Simulation summary

tetragonal ordered Sc$_{0.5}$Al$_{0.5}$N (P4/mmm, tetragonal) by GGA-PBE => mixing energy relative to ScN and AlN in the Fm$\bar{3}$m structure 178.0 meV atom⁻¹, G$_{VRH}$ 167.3 GPa, Young's modulus (Voigt–Reuss–Hill average) 397.4 GPa, Poisson's ratio (Voigt–Reuss–Hill average) 0.188, longitudinal sound speed in the polycrystalline material 10.33 km s⁻¹, polycrystalline transverse sound velocity 6.404 km s⁻¹